Formula & Space group & Case & Method & Remark & Result \\
\hline
MgZn₄SeTe₄ & Imm2, no. 44 & uniaxial [001] strain of +2.4% & PBEsol & - & E_strained − E_unstrained 1.973 meV atom⁻¹; uniaxial stress σ (positive in tension) 0.978 GPa \\
AlIn₃P₃Sb & Pm, no. 6 & uniaxial [100] strain of +2.4%, laterally clamped & PET-MAD-S 1.6 (machine-learned potential) & - & E_strained − E_unstrained 4.184 meV atom⁻¹; uniaxial stress σ (positive in tension) 2.081 GPa \\
SnGeSSe & R3m, no. 160 & (0001) in-plane biaxial strain of +3% & r2SCAN & - & E_strained − E_unstrained 9.447 meV atom⁻¹; direction-averaged in-plane stress σip (positive for tension) 2.127 GPa \\
InGaY2N4 & R3m & +2.4% uniaxial strain along [11-20] & PET-OMAD-S+D3(BJ) (machine-learned potential) & - & E_strained − E_unstrained 3.277 meV atom⁻¹; uniaxial stress σ (positive in tension) 2.693 GPa \\
AgAlS₂ & P3m1, no. 156 & (112̄0) in-plane biaxial strain of +1.5% & PET-OMAD-S (machine-learned potential) & - & E_strained − E_unstrained 3.816 meV atom⁻¹; direction-averaged in-plane stress σip (positive for tension) 2.339 GPa \\
BeHg₃TeS₃ & R3m, no. 160 & uniaxial [11̄00] strain of -1.6% & mBEEF & - & E_strained − E_unstrained 0.975 meV atom⁻¹; uniaxial stress σ (positive in tension) -0.743 GPa \\
Ge₃Si₇ & Imm2, no. 44 & uniaxial [010] strain of +0.5% & Tersoff (force field) & - & E_strained − E_unstrained 0.228 meV atom⁻¹; uniaxial stress σ (positive in tension) 0.712 GPa \\
NiAs-type TiSe & - & biaxially strained by +2% in the (112̄0) plane, cell otherwise fixed & HISS & doubtful: the reference from which the result counts may be unsound & E_strained − E_unstrained 10.46 meV atom⁻¹ \\
Zr₆PtSb₂ & P6̄2m, no. 189 & (112̄0) in-plane biaxial strain of +3.6% & SevenNet-l3i5 (machine-learned potential) & - & E_strained − E_unstrained 18.39 meV atom⁻¹; direction-averaged in-plane stress σip (positive for tension) 3.567 GPa \\
BiBr₃ & C2/m, no. 12 & (001) in-plane biaxial strain of -0.5% & r²SCAN+rVV10 & - & E_strained − E_unstrained 0.165 meV atom⁻¹; direction-averaged in-plane stress σip (positive for tension) -0.150 GPa \\
GaAl₆BN₈ & P4̄m2, no. 115 & (001) in-plane biaxial strain of +1% & PBEsol & - & E_strained − E_unstrained 1.782 meV atom⁻¹; direction-averaged in-plane stress σip (positive for tension) 2.926 GPa \\
Na₂LaBiTeS₃ & Pm, no. 6 & uniaxial [001] strain of -0.5% & PBEsol & - & E_strained − E_unstrained 0.111 meV atom⁻¹; uniaxial stress σ (positive in tension) -0.270 GPa \\
CuNbO₃ & C2/m, no. 12 & (001) in-plane biaxial strain of +0.8% & PET-OMAD-S+D3(BJ) (machine-learned potential) & - & E_strained − E_unstrained 0.618 meV atom⁻¹; direction-averaged in-plane stress σip (positive for tension) 0.944 GPa \\
Zn₆S₂TeSe₃ & P1, no. 1 & uniaxial [001] strain of +1.5% & PBEsol & - & E_strained − E_unstrained 1.244 meV atom⁻¹; uniaxial stress σ (positive in tension) 1.214 GPa \\
Ga₇AlS₈ & P3m1, no. 156 & uniaxial [112̄0] strain of +1%, laterally clamped & r²SCAN+D3(BJ) & - & E_strained − E_unstrained 0.815 meV atom⁻¹; uniaxial stress σ (positive in tension) 1.201 GPa \\
CdZn₂Te₃ & Cc, no. 9 & (001) in-plane biaxial strain of +0.75% & LDA & - & E_strained − E_unstrained 0.964 meV atom⁻¹; direction-averaged in-plane stress σip (positive for tension) 0.696 GPa \\
BaS₂ & Immm, no. 71 & (010) in-plane biaxial strain of +3.6% & AM05 & - & E_strained − E_unstrained 12.59 meV atom⁻¹; direction-averaged in-plane stress σip (positive for tension) 1.780 GPa \\
Be2Cd2ZnHgS6 & Cm & +0.75% shear strain between [100] and [010] & r2SCAN & - & E_strained − E_unstrained 0.062 meV atom⁻¹; σ_shear 0.128 GPa \\
Sn₅SSe₃Te & R3m, no. 160 & uniaxial [0001] strain of -1.5% & PBEsol & - & E_strained − E_unstrained 0.959 meV atom⁻¹; uniaxial stress σ (positive in tension) -0.732 GPa \\
SrCu₂O₂ & I4₁/amd, no. 141 & uniaxial [110] strain of +1.6%, laterally clamped & r2SCAN & - & E_strained − E_unstrained 1.108 meV atom⁻¹; uniaxial stress σ (positive in tension) 1.495 GPa \\
Ba₂InO₃F & P4/nmm, no. 129 & (001) in-plane biaxial strain of +2% & WC & - & E_strained − E_unstrained 6.749 meV atom⁻¹; direction-averaged in-plane stress σip (positive for tension) 3.114 GPa \\
GeSiC₂ & P4̄m2, no. 115 & (001) in-plane biaxial strain of -1.2% & PBEsol+D3(BJ) & - & E_strained − E_unstrained 4.116 meV atom⁻¹; direction-averaged in-plane stress σip (positive for tension) -5.001 GPa \\
Zn3CoN & P4/mmm & +2% uniaxial strain along [001], other dimensions held & SevenNet-0 (machine-learned potential) & - & E_strained − E_unstrained 3.765 meV atom⁻¹; uniaxial stress σ (positive in tension) 4.827 GPa \\
Hf₂TiS₆ & P3̄m1, no. 164 & biaxially strained by +2% in the (0001) plane, cell otherwise fixed & MACE-MPA-0+D3(BJ) (machine-learned potential) & - & E_strained − E_unstrained 8.966 meV atom⁻¹; direction-averaged in-plane stress σip (positive for tension) 3.305 GPa \\
Cu3AsSe4 & I-42m & +0.8% uniaxial strain along [001] & PET-OMAD-S (machine-learned potential) & - & E_strained − E_unstrained 0.154 meV atom⁻¹; uniaxial stress σ (positive in tension) 0.298 GPa \\
K₃VO₄ & I4̄2m, no. 121 & (001) in-plane biaxial strain of +1% & LDA & - & E_strained − E_unstrained 0.414 meV atom⁻¹; direction-averaged in-plane stress σip (positive for tension) 0.338 GPa \\
HfSSe & P3m1, no. 156 & (0001) in-plane biaxial strain of +2% & rVV10 & - & E_strained − E_unstrained 8.427 meV atom⁻¹; direction-averaged in-plane stress σip (positive for tension) 2.700 GPa \\
HfPt2Au & I4/mmm & -1% biaxial strain in the (001) plane & PET-MAD-S 1.6 (machine-learned potential) & - & E_strained − E_unstrained 2.598 meV atom⁻¹; direction-averaged in-plane stress σip (positive for tension) -2.471 GPa \\
AlInO₂ & I4mm, no. 107 & uniaxial [110] strain of -2% & MACE-MPA-0 (machine-learned potential) & - & E_strained − E_unstrained 4.594 meV atom⁻¹; uniaxial stress σ (positive in tension) -4.797 GPa \\
TiO₂-II & Pbcn, no. 60 & biaxially strained by -1.5% in the (001) plane, cell otherwise fixed & Buckingham (force field) & - & E_strained − E_unstrained 7.656 meV atom⁻¹; direction-averaged in-plane stress σip (positive for tension) -8.514 GPa \\
Y₂TeSe & R3m, no. 160 & uniaxial [112̄0] strain of -0.75% & PET-OMat-S (machine-learned potential) & - & E_strained − E_unstrained 0.299 meV atom⁻¹; uniaxial stress σ (positive in tension) -0.443 GPa \\
TiSi₃C₄ & P3m1, no. 156 & uniaxial [0001] strain of +2.4%, laterally clamped & PET-OMAD-S (machine-learned potential) & - & E_strained − E_unstrained 8.293 meV atom⁻¹; uniaxial stress σ (positive in tension) 9.684 GPa \\